When As1 Pt5 Zn1 (P4/mmm) is calculated with r²SCAN, the quadrupole coupling size (As) is 22.6 MHz and the highest NQR line (As) is 11.3 MHz.